Formula	Symmetry	Case	Method	Remark	Result
hexagonal Hf3Ti3CoSb2	P-62m	-	DFT (LDA)	-	volume 18.1 Å³/atom
Li2ZnGeS4	Pc	Sn substituting for Ge, 1 in 4	PET-OMat-S+D3(BJ) (machine-learned potential)	-	substitution energy 0.00 eV
triclinic TaW2MoS8	P1	neutral point defect V_S (site 6 of 8), supercell of 24 atoms	r²SCAN+D3(BJ)	doubtful: the average over energy may be far from the value at the Fermi level itself, and can even change the other way	density of states within about 0.4 eV of the Fermi level 0.135 states/eV per atom
orthorhombic Y4Pd3Cu	Pmm2	neutral point defect Pd_Cu, supercell of 32 atoms	DFT-HSE06	-	density of states within about 0.4 eV of the Fermi level 0.549 states/eV per atom
KDP-type H6AsNO4	-	point defect Sn_As, 1 of 4 replaced	DFT-r2SCAN	-	lattice constant a 7.777 Å; lattice constant c 7.911 Å; mean distance from the doped site to its 4 nearest neighbours 1.950 Å; change in volume per atom 6.703 %
Ca2PbI6	P-31m	neutral H interstitial, 27-atom cell	HSE06+SOC	doubtful	calculated widest gap near the Fermi level 1.956 eV
NbW2	Cmmm	(100) surface, 9.6 Å film	MS-PBEl	-	work function 4.12 eV
A15 V3Pd	-	point defect Mn_Pd, 1 of 8 replaced	DFT-r2SCAN	-	density of states within about 0.4 eV of the Fermi level 1.143 states/eV per atom
trigonal ZnTe	P-3m1	neutral point defect Zn_i, 36-atom supercell, Zn-rich conditions	MACE-MPA-0+D3(BJ) (machine-learned potential)	-	formation energy 0.73 eV
W3P	C2	As substituting for P, 1 in 8	vdW-DF-C09	doubtful: it includes the strain energy of another functional's geometry	substitution energy 1.88 eV
orthorhombic PbSn2Te3 (010)	Immm	6.3-Å-thick slab	DFT-PBEsol	-	electron affinity 3.40 eV
orthorhombic Hg3Zn3Se2Te4	Pmm2	-	DFT-r2SCAN	-	lattice constant a 4.369 Å; lattice constant b 4.384 Å; lattice constant c 18.63 Å